Calculated properties

crystal; system; theory; remark; result
the reaction SiH2* → SiH* + H* on W(110); -; r2SCAN+rVV10//rev-vdW-DF2; the same calculation in rev-vdW-DF2 missed its lab check; forward barrier Ea,fwd, referenced to the adsorbed reactant 0.03 eV
interstitial F at the (011) twin boundary in NiSi with the MnP structure; most stable interstitial site, solute coverage of 1 atom per 0.66 nm²; r2SCAN; not checked against measurements; segregation energy relative to an interstitial site in bulk NiSi (negative = favourable) -0.55 eV
TiCl4/chlorinated m-HfO2(-111) with 2.3 terminal + 6.9 bridging Cl nm⁻²; non-dissociative adsorption, θ = 0.76 nm⁻²; rev-vdW-DF2//r2SCAN+rVV10; not checked against measurements; energy of adsorption, negative when adsorption is favorable -0.34 eV
atomic O adsorbed on hydroxylated bixbyite In2O3(111), with 3.4 bridging OH per nm²; adsorbate surface density 0.56 × 10¹⁸ m⁻²; HSE06-D3//r2SCAN+rVV10; "not checked against measurements; a bond of the surface opens"; "energy of adsorption, negative when adsorption is favorable -2.02 eV; adsorption energy using one-half the total energy of free O2 as the zero 0.70 eV"